* interstitial nitrogen atom at the commensurate interface between tetragonal WSi₂(110) and the Ta-terminated (0001) surface of WC-type TaN, Γ = 1/0.71 atoms/nm², 4:9 interface supercell, twisted by 0.2°, TaN lattice strained 3.1% and 2.3%: DFT-r2SCAN (remark: not checked against measurements; an idealized interface, with no sites tried inside the TaN; the host has moments that may be an artifact; the conductor would break within itself first) E_seg^FS, interstitial solute from bulk WSi₂ to the WSi₂ fracture surface (negative = bound) -4.74 eV